| formula | symmetry | case | theory | result |
|---|---|---|---|---|
| Sc5Bi4Te | Immm | - | r2SCAN meta-GGA | density of states within about 0.2 eV of the Fermi level 0.296 states/eV per atom |
| Cu$_{2}$Ca$_{2}$AsSb | Ama2 | - | PET-OMAD-S (machine-learned potential) | bulk modulus 60 GPa |
| C$_{5}$FeO$_{5}$ | C2/c | at 6 GPa | r2SCAN+rVV10 | electron effective mass 3.56 m_e |
| Nb3W6Mo2 | C2/m | on the lattice of V3W6Mo2 | HSE06 hybrid DFT | calculated band gap 0.00 eV |
| VTa$_{8}$ | I4/mmm | - | DFT (PBEsol) | volume 17.2 Å³/atom |
| PbTe$_{2}$ | Pa$\bar{3}$ | - | MN12-SX | calculated smallest direct gap 1.266 eV |
| Bi$_{2}$La | Cmmm | - | DFT (PBEsol) | density of states within about 0.2 eV of the Fermi level 0.525 states/eV per atom |
| Zn$_{7}$Ta | Fm$\bar{3}$m | - | rMS-RPBEl | calculated band gap 0.00 eV |
| Bi2FeAlO6 | P4/mmm | - | OFR2 | density of states within about 0.2 eV of the Fermi level 0.363 states/eV per atom; spin polarisation near the Fermi level -95.02 %; largest spin moment on one atom 0.870 μB |
| TlCs$_{2}$I$_{3}$ | Immm | - | DFT-LDA | calculated smallest direct gap 3.230 eV |
| NiFe$_{3}$Mn$_{4}$ | P$\bar{4}$m2 | - | SevenNet-l3i5 (machine-learned potential) | formation energy -0.01 eV/atom |
| LiBaSeF | P4/nmm | - | DFT (PBEsol) | lowest optical phonon at the zone centre (negative if imaginary) 80.07 cm⁻¹; mean electronic relative permittivity 4.295; long-wavelength refractive index (mean over directions) 2.072; birefringence (extraordinary less ordinary index) -0.118 |